{"formula": "Si(100)-(2×1) surface with all dimers doubly occupied by H (one per dimer atom)", "case": "one impact of a neutral 5 eV H atom, incidence normal to the surface, impact site 0.1 Å from the uppermost Si atom, passing 0.58 Å from H sitting 1.4 Å above the top and 0.10 Å from Si sitting at the top, target at 0 K", "xc": "r2SCAN molecular dynamics", "remark": "one trajectory, not a mean", "maximum depth d_max of H below the topmost host atom (negative above it) [Å]": -1.03, "closest approach d_min of the incident particle to any H atom [Å]": 0.63, "closest approach d_min of the incident particle to any Si atom [Å]": 1.14}